Computed values

F-covered GaN(0001) having three F atoms for each four uppermost Ga, etch step *GaF + *N + HF(g) + HF(g) → *GaF-F + *N-H + HF(g), where F is shared with Ga (HF splitting its H-F bond over GaF and N, with a second HF as the proton's relay), at a site where one N atom starts bonded to Ga at 1.95, Ga at 1.97, Ga at 1.98, Ga at 1.99 Å, 1.05 nm² cell | r2SCAN+rVV10 (remark: other bonds change too; the polar slab has an unscreened field) | length of the newly formed Ga-F bond in the product 2.01 Å | length of the newly formed N-H bond in the product 1.01 Å